Calculated properties

- C14H14MnN4O4 (Iba2, #45): hybrid DFT (HSE06) calculated minimum direct energy gap 3.57 eV
- Cl8 Pb2 Sn1 Sr1 (Pmmm, #47): hybrid DFT (HSE06) calculated minimum direct energy gap 4.26 eV, calculated Eg^SOC 3.45 eV, calculated SOC-corrected minimum direct gap 3.78 eV
- Li2BaGeTe3S (Cm): hybrid DFT (HSE06) calculated minimum direct energy gap 1.21 eV, calculated Eg^SOC 1.21 eV, calculated SOC-corrected minimum direct gap 1.21 eV
- cobalt metaphosphate (CoP2O6) (C2/c, #15): hybrid DFT (HSE06) calculated minimum direct energy gap 4.89 eV
- Be2GeCl6 (C2/c): hybrid DFT (HSE06) calculated minimum direct energy gap 4.31 eV, calculated Eg^SOC 4.31 eV
- PrPmO2(O2) (Cm): hybrid DFT (HSE06) (remark: 4f levels left out) calculated minimum direct energy gap 5.47 eV
- MgGaAlS4 (Imma): hybrid DFT (HSE06) calculated minimum direct energy gap 1.89 eV, calculated Eg^SOC 1.89 eV
- Ag1 F4 O1 V1 (P21/c, #14): hybrid DFT (HSE06) calculated minimum direct energy gap 3.29 eV, calculated Eg^SOC 3.23 eV
- LaBiO4 (I41/a): hybrid DFT (HSE06) calculated minimum direct energy gap 2.75 eV, calculated Eg^SOC 2.77 eV, calculated SOC-corrected minimum direct gap 2.77 eV
- Gd1 Na1 Po2 (R-3m, #166): hybrid DFT (HSE06) calculated minimum direct energy gap 1.68 eV, calculated Eg^SOC 0.82 eV
- C6H6CdINO3 (P-1): hybrid DFT (HSE06) calculated minimum direct energy gap 4.31 eV, calculated Eg^SOC 4.12 eV, calculated SOC-corrected minimum direct gap 4.16 eV
- C13H7Cl2F4Hg2NO2 (P21, #4): r2SCAN+rVV10 calculated minimum direct energy gap 2.75 eV, calculated Eg^SOC 2.72 eV
- Ca1 Cu1 S3 Y1 (Cmcm, #63): hybrid DFT (HSE06) calculated minimum direct energy gap 2.46 eV, calculated Eg^SOC 2.18 eV
- double perovskite Ba2YBiO6 (Fm-3m, #225): GW (G₀W₀@r2SCAN) calculated minimum direct energy gap 4.31 eV, renormalisation factor Z at the valence-band maximum 0.75, quasiparticle weight at the conduction band minimum 0.80, calculated Eg^SOC 4.34 eV, calculated SOC-corrected minimum direct gap 4.34 eV
- Ca5Ta4O15 (P-3c1): hybrid DFT (HSE06) calculated minimum direct energy gap 4.93 eV, calculated Eg^SOC 4.81 eV, calculated SOC-corrected minimum direct gap 4.81 eV
- Ca2 Cr1 O6 Ta1 (C2/m, #12): hybrid DFT (HSE06) calculated minimum direct energy gap 4.31 eV, calculated Eg^SOC 4.07 eV
- Ce2 I6 K1 (P-31m, #162): hybrid DFT (HSE06) calculated minimum direct energy gap 0.82 eV
- Ag1 O4 Ru1 (I41/a, #88): hybrid DFT (HSE06) calculated minimum direct energy gap 0.77 eV
- As1 H1 K1 (C2/m, #12): DFT (r2SCAN) calculated minimum direct energy gap 0.63 eV
- Ca2GeP2 (P21/c): hybrid DFT (HSE06) calculated minimum direct energy gap 1.18 eV, calculated Eg^SOC 0.97 eV
- In1 La1 S2 (R3m, #160): hybrid DFT (HSE06) calculated minimum direct energy gap 2.60 eV, calculated Eg^SOC 1.93 eV
- S6 Si1 V3 (P63/mcm, #193): DFT (r2SCAN) calculated minimum direct energy gap 0.48 eV
- Cl7 Cs1 Sc2 (P21/m, #11): hybrid DFT (HSE06) calculated minimum direct energy gap 4.81 eV, calculated Eg^SOC 4.68 eV
- Ca1 F8 Na2 U1 (I-4m2, #119): hybrid DFT (HSE06) calculated minimum direct energy gap 3.52 eV
- Na3TaF8 (C2/c): hybrid DFT (HSE06) calculated minimum direct energy gap 7.30 eV, calculated Eg^SOC 7.25 eV, calculated SOC-corrected minimum direct gap 7.29 eV
- AgSbH2F8 (P-1): r2SCAN+rVV10 calculated minimum direct energy gap 2.92 eV, calculated Eg^SOC 2.81 eV
- Ni1 O6 Pb1 Sr3 (R-3c, #167): hybrid DFT (HSE06) calculated minimum direct energy gap 2.23 eV, calculated Eg^SOC 2.20 eV
- Ho2 K3 Sc1 Te6 (C2/m, #12): hybrid DFT (HSE06) (remark: 4f levels left out) calculated minimum direct energy gap 2.55 eV, calculated Eg^SOC 1.49 eV, calculated SOC-corrected minimum direct gap 2.25 eV
- lithium formate monohydrate (CH3LiO3): hybrid DFT (HSE06) calculated minimum direct energy gap 7.25 eV, calculated Eg^SOC 7.21 eV
- AcMg2H7 (P41212): DFT (r2SCAN) calculated minimum direct energy gap 3.61 eV, calculated Eg^SOC 3.13 eV
- Ba4 I2 N1 P1 (P2/m, #10): hybrid DFT (HSE06) calculated minimum direct energy gap 1.77 eV, calculated Eg^SOC 1.74 eV, calculated SOC-corrected minimum direct gap 1.74 eV
- Cd1 Na2 Se2 (P3m1, #156): hybrid DFT (HSE06) calculated minimum direct energy gap 1.47 eV, calculated Eg^SOC 1.39 eV